GaIr4Ca2Si3 in P-4m2, #115 / SevenNet-l3i5 (machine-learned potential) / lowest zone-center optical phonon frequency (negative if imaginary) 49.32 cm-1
Mg3HgS2Se2 in R3m / SevenNet-0 (machine-learned potential) / lowest zone-center optical phonon frequency (negative if imaginary) 30.60 cm-1
Sc2Ge2O7 in C2/c, on the lattice of Al2Ge2O7 / PBEsol / electron band mass 0.57 mₑ
Ga2InZn3Pt8Ti2 in I4/mmm, #139 / r2SCAN+rVV10 (remark: doubtful: it includes the strain energy of another functional's geometry) / formation enthalpy -0.70 eV/atom